First-principles data

rearranged form of bare monoclinic HfO2(001), then modified (O replaced by 2 Br: 0.9 per nm²), recoil ejection of HfBr from the surface, kick along the outward normal to the group HfBr as a whole with ligands that it shared with its neighbours, which has 5 Hf-O and 2 Br-Hf bonds to the surface and whose Hf lies 1.92 Å below the highest atom, 1.06 nm² cell at 0 K, one trajectory after a recoil of 20.49 eV, the departing fragment being the kicked atoms with any ligands that hung on them, less any that have broken away / r2SCAN molecular dynamics / perpendicular kinetic energy of the ejecting fragment, t = 115.91 fs: 6.18 eV / perpendicular kinetic energy of the ejecting fragment, t = 140.32 fs: 5.08 eV / perpendicular kinetic energy of the ejecting fragment, t = 167.04 fs: 4.07 eV / perpendicular kinetic energy of the ejecting fragment, t = 197.45 fs: 2.83 eV / perpendicular kinetic energy of the ejecting fragment, t = 236.13 fs: 1.80 eV / perpendicular kinetic energy of the ejecting fragment, t = 278.13 fs: 1.49 eV